DFT results

GGA-PBEsol gives tetragonal CrPd₄(001) surface in I4/m (5.8 Å film) (remark: not the ground state) a surface energy of 1.94 J/m^2.
PBEsol+D3(BJ) predicts that orthorhombic Rb₄Al₃In₃ in Imm2 (remark: doubtful: it includes the strain energy of another functional's geometry) has a heat of formation of 0.03 eV atom⁻¹.
r²SCAN+SOC gives Zr substituting for Ti (14-fold site) in HfTi3Al2 in P-3m1 (11.1% Zr) an electronic density of states near the Fermi level (within about 0.4 eV) of 0.903 states/eV per atom.
HSE predicts that Vac(Zn)⁰ (site 1 of 4) in rhombohedral ZnO in R3m (32-atom cell) has a calculated largest energy gap near the Fermi level of 1.700 eV, a calculated E_LUMO − E_HOMO of 0.357 eV, a total spin moment m_s of the cell of 2 Bohr magnetons and a max. atomic spin moment m_s of 0.532 Bohr magnetons. As measured, undoped ZnO (wurtzite, P63mc) has a band gap of 3.37 eV.
LAK gives ZrRhIn in Amm2 a calculated E_gap of 0.00 eV.
r²SCAN gives N substituting for O (site 2 of 4) in LiBaPO4 in Cc (1 in 24) a total spin moment m_s of the cell of 1 Bohr magnetons and a max. atomic spin moment m_s of 0.547 Bohr magnetons.
GGA-PBEsol predicts that orthorhombic TaFeGe(010) surface in Pnma (3.8 Å film) has a WF of 4.47 eV.
MS1 predicts that Ag4TeSeS6 in P1 (remark: doubtful: it includes the strain energy of another functional's geometry) has a heat of formation of 0.04 eV atom⁻¹.
r²SCAN predicts that orthorhombic V₄Pd(100) surface in Fmmm (7.7 Å film) has a surface energy of 2.53 J/m^2.
HISS gives Re(Mo) in tetragonal Nb₇Mo in I4/mmm (1 in 4) an electronic density of states near the Fermi level (within about 0.4 eV) of 1.009 states/eV per atom.
HSE predicts that Vac(Cu)⁰ (7-fold site) in monoclinic Ca₃Cu₇Zn₂ in C2/m (36-atom cell, from the pure elements) (remark: doubtful: it includes the strain energy of another functional's geometry) has a defect formation enthalpy ΔH_f of 0.81 eV.
MS0 predicts that monoclinic PtNiCu₂Al₆(010) surface in Cm (8.3 Å film) has an electronic density of states near the Fermi level (within about 0.2 eV) of 0.330 states/eV per atom.
PET-OMAD-S+D3(BJ) (machine-learned potential) gives a 2D sheet of monoclinic InSb₃STe₅ in Cm (1 layer) a cleaving energy of 0.74 J/m^2.
PBEsol+DMFT gives Au substituting for Ru in RuIrCo in I4mm (1 in 9) a maximum long-time d-shell magnetic moment in the paramagnetic phase of 0.609 Bohr magnetons and a highest instantaneous on-site magnetic moment of the d electrons of 1.617 Bohr magnetons.
HISS predicts that InSbCl6 in P312 has a calculated largest energy gap near the Fermi level of 4.150 eV and a calculated E_LUMO − E_HOMO of 4.150 eV.
DFT-LDA gives Vac(Se)⁰ in trigonal Nb₂SSeTe₂ in P3m1 (24-atom cell) (remark: doubtful: the cells may differ in a second way, such as a distortion that only some of them made, so their differences needn't come from the stated change) an electronic density of states near the Fermi level (within about 0.4 eV) of 0.566 states/eV per atom.
HSE gives tetragonal Cd₂SeTe(110) surface in I4̄2d (6.7 Å film) an IP of 5.93 eV.
r²SCAN-L predicts that Ge substituting for Si in TaNiSi in R-3m (1 in 8) (remark: doubtful: it includes the strain energy of another functional's geometry) has a substitutional energy of 0.40 eV.
rVV10 predicts that Zn(Ga) (site 2 of 3) in monoclinic In₃Ga₃S₂Te₄ in Cm (1 in 9) has a calculated largest energy gap near the Fermi level of 0.436 eV and a calculated E_LUMO − E_HOMO of 0.000 eV.
r²SCAN predicts that Ni substituting for Co in Ir3Co in P-6m2 (1 in 9) has a substitutional energy of 0.18 eV.
GGA-PBEsol gives orthorhombic LaCu₂Au in Cmcm a volume of 19.5 Å³/atom.
PBEsol+DMFT gives tetragonal HfMn₂Al₄ in I4/mmm a maximum long-time d-shell magnetic moment in the paramagnetic phase of 1.808 Bohr magnetons and a highest instantaneous on-site magnetic moment of the d electrons of 2.563 Bohr magnetons.
GGA-PBEsol predicts that cubic K₂NiF₆(110) surface in Fm3̄m (11.4 Å film) has a calculated E_gap of 1.47 eV.
HSEsol gives the (110) surface of FeCoSb4 in P2/m (11.2 Å film) a net spin moment of 0.33 μ_B/atom.